DFT (r2SCAN) run on In at the Σ9 (221)[1-10] symmetric tilt grain boundary in fcc Cu, one solute atom per 0.77 nm² (remark: not checked against measurements) finished: segregation energy to the free surface, referenced to a substitutional solute in bulk Cu, most favourable site on either fracture surface (negative favours segregation) = -1.28 eV